Simulation summary

K2Te (space group Fm-3m), +2% uniaxial strain along [001] by r²SCAN => effective mass of electrons 0.32 m₀
wurtzite GeC (space group P63mc), at 3 GPa by PBEsol => effective mass of electrons 0.33 m₀
MgZnO2 (space group No. 187) by optB88-vdW => effective mass of electrons 0.24 m₀
cubic BAs (space group No. 216) by WC => effective mass of electrons 0.29 m₀